Calculations on the band of the C-C stretch of CH3 bonded to C (mixed with the C-C stretch of CH2 bonded to C and Si; one mode per cell) at the reacting site after the step O-H* + Si(nPr)Cl3 → O-Si(nPr)Cl2* + HCl on amorphous SiO2 with 4.1 OH/nm² (A_cell = 1.5 nm²) with rev-vdW-DF2 (remark: not checked against measurements; one small patch, and a learned potential made the glass; the product may have lower forms) yield an infrared intensity per cell for polarization perpendicular to the surface of 0.0 km/mol.